Simulation summary

Se-substituted zinc blende ZnO (2.08% of anion sites), σ = 0, Zn48O47Se supercell by r2SCAN+rVV10 → mean qB(Zn) 1.27 e, mean qB(O) -1.28 e, mean qB(Se) -0.86 e
lanthanum-doped zinc blende Zn0.67Mg0.33O, 12.5% of cation sites, with vacancy compensation on 6.25% of cation sites, no applied stress, one SQS realization with cell contents Zn23Mg16La6O48 by r2SCAN+rVV10 → mean qB(Zn) 1.25 e, mean qB(Mg) 1.73 e, mean qB(La) 2.09 e, mean qB(O) -1.44 e
layered hexagonal (held flat) ZnO with Ca on 41.7% of the cation sites, stress-free, one quasi-random Zn28Ca20O48 cell by r2SCAN+rVV10 → mean qB(Zn) 1.27 e, mean qB(Ca) 1.52 e, mean qB(O) -1.37 e
Na and Ga co-doped wurtzite ZnO (8.33% and 8.33% of cation sites, respectively), no applied stress, one SQS realization with cell contents Zn40Na4Ga4O48 by r2SCAN+rVV10 → mean qB(Zn) 1.28 e
cubic rocksalt (B1) ZnO doped with hafnium on 2.08% of the cation sites, charge-balanced by vacancies on 2.08% of the cation sites, no applied stress, one SQS realization with cell contents Zn46HfO48 by r2SCAN+rVV10 → mean qB(Zn) 1.34 e, mean qB(Hf) 2.67 e, mean qB(O) -1.34 e
cubic rocksalt (B1) ZnO with sodium and yttrium substituting 8.33% and 8.33% of the cations, respectively, no applied stress, one SQS realization with cell contents Zn40Na4Y4O48 by r2SCAN+rVV10 → mean qB(Zn) 1.32 e, mean qB(Y) 2.16 e, mean qB(Na) 0.85 e, mean qB(O) -1.35 e
h-BN-like bulk Zn0.67Mg0.33O (layers kept flat) with 8.33% of the cations replaced by Na and 4.17% of the O atoms removed for charge compensation, no applied stress, one SQS realization with cell contents Zn28Mg16Na4O46 by r2SCAN+rVV10 → mean qB(Zn) 1.29 e, mean qB(Mg) 1.74 e, mean qB(Na) 0.84 e, mean qB(O) -1.46 e
layered hexagonal Zn0.67Mg0.33O with Sc donors on 8.33% of the cation sublattice and compensating metal-site vacancies on 4.17% of it, flat layers imposed, no applied stress, one SQS realization with cell contents Zn26Mg16Sc4O48 by r2SCAN+rVV10 → mean qB(Zn) 1.30 e, mean qB(Mg) 1.74 e, mean qB(Sc) 2.04 e, mean qB(O) -1.46 e